DFT results

Mn2Fe3Ni5 (space group P4/mmm); DFT-PBEsol; transverse wave speed cT in a polycrystalline solid: 3.547 km s⁻¹; Debye temperature from elastic constants: 534.0 K
FeRu3 (space group I4/mmm); TM (remark: not the ground state); total magnetic moment per atom: 0.38 μ_B/atom
intermetallic IrCoAl₂ (space group P4/mmm); DFT-r2SCAN; density of states N(E) averaged over approximately EF ± 0.2 eV: 0.211 states/eV per atom; avg. Fermi velocity vF: 6.401 10⁵ m/s; spin polarization P close to the Fermi level: 39.62 %; maximum spin magnetic moment on a single atom: 0.624 μ_B
intermetallic Cr₃FeAl₄ (space group P4/mmm); TASK (remark: not the ground state); density of states N(E) averaged over approximately EF ± 0.2 eV: 0.381 states/eV per atom; spin polarization P close to the Fermi level: 15.02 %; maximum spin magnetic moment on a single atom: 3.346 μ_B
Ti2MnAu9 (space group P4/mmm); optPBE-vdW; E_f: -0.09 eV per atom
intermetallic V₃Cr₄ (space group R3̄), at 7.5 GPa; MS2; density of states N(E) averaged over approximately EF ± 0.4 eV: 0.843 states/eV per atom
Hg₂Zn₃S₂Te₃ (space group R3m); Stillinger-Weber (force field); VRH shear modulus G: 22.93 GPa; VRH-averaged elastic modulus E: 61.63 GPa; elastic constant C11: 101.0 GPa; elastic constant C12: 53.16 GPa; elastic constant C13: 46.20 GPa; elastic constant C33: 99.53 GPa
Mg2Cd3S3Se2 (space group Imm2), +1% uniaxial strain along [001]; MACE-MPA-0 (machine-learned potential); mean atomic volume: 26.6 Å³ per atom
magnesium nickel oxide Mg₃NiO₄ (space group Cmmm); rigid-ion Morse (force field); Debye temperature from elastic constants: 770.6 K
CdAt₂ (space group R3̄m); DFT-HSE06; calculated direct band gap: 2.033 eV
intermetallic MnSnNi₆ (space group P4/mmm); AM05; total magnetic moment per atom: 0.56 μ_B/atom
1T-VSeS (space group P3m1); DFT (LDA); density of states N(E) averaged over approximately EF ± 0.2 eV: 0.749 states/eV per atom; avg. Fermi velocity vF: 3.127 10⁵ m/s
intermetallic WMnFeAl (space group F4̄3m); AM05; mean atomic volume: 12.2 Å³ per atom
nickel metaborate (space group C2/c), spins up-down-up-down; SOGGA; total magnetic moment per atom: 0.00 μ_B/atom
EuCuAs (space group P4/nmm); DFT-PBEsol; E_f: -0.82 eV per atom
intermetallic Hf₃Mo₄ (space group I4/mmm); PET-MAD-S 1.6 (machine-learned potential); mean atomic volume: 17.9 Å³ per atom